DFT results

Q: What does r2SCAN give for BaIrSn2 in Cmcm?
A: The unscreened Drude plasma frequency ħω_p is 3.95 eV, the lowest principal unscreened plasma frequency is 2.82 eV, the lowest plasmon energy is 12.09 eV, the opaque-surface solar absorptance α$_{sol}$ is 50 %, the light transmittance τ$_{v}$ of a 10 nm layer is 38 % and the width of the hyperbolic region is 0.00 eV.

Task: estimate the r2SCAN result for RbGeON in Pca21.
Answer: magnitude of C$_{Q}$(Ge) 30.4 MHz, highest zero-field quadrupole resonance frequency of the Ge nuclei 5.00 MHz, electric field gradient V$_{zz}$ at O 9.90 ×10²¹ V/m², electric field gradient asymmetry η at the oxygen nucleus 0.14, magnitude of C$_{Q}$(O) 6.13 MHz and highest zero-field quadrupole resonance frequency of the O nuclei 1.83 MHz

Q: What does r2SCAN give for Sr2FeGeO6 in Fm-3m?
A: The site-averaged Fe spin moment (incl. induced contributions) is 3.99 μB.

Task: estimate the r2SCAN result for ordered Mg$_{3}$In$_{0.75}$Ga$_{0.25}$ in #123.
Answer: N(E$_{F}$) 0.38 per eV per atom

Task: estimate the r2SCAN result for SnDyGe in #63.
Answer: occupation n_5d per Dy atom 2.2, normalized first moment of the occupied Dy 5d projected density of states about E$_{F}$ -2.26 eV, occupation n_5s per Sn atom 1.4, normalized first moment of the occupied Sn 5s projected density of states about E$_{F}$ -7.22 eV, occupation n_5p per Sn atom 2.6 and normalized first moment of the occupied Sn 5p projected density of states about E$_{F}$ -2.74 eV

Q: What does r2SCAN give for Sr2CaPt4Sb3 in P-4m2?
A: The product of resistivity and electron mean free path along the least favourable axis is 27.7 ×10⁻¹⁶ Ω m².

Q: What does r2SCAN give for CRh$_{3}$Sm in #221?
A: The unscreened Drude plasma frequency ħω_p is 2.46 eV, the lowest plasmon energy is 7.49 eV, the opaque-surface solar absorptance α$_{sol}$ is 49 %, the light transmittance τ$_{v}$ of a 10 nm layer is 16 % and the mean imaginary dielectric constant ε₂ due to interband transitions at wavelengths of 800 to 2500 nm is 22.

Q: What does r2SCAN give for Li2PaTaO6 in P21/c?
A: The hull distance is 66 meV/atom, the E$_{coh}$ is 6.57 eV/atom, the mass density is 7.28 g/cc and the heat of formation with spin-orbit effects included is -3.128 eV/atom.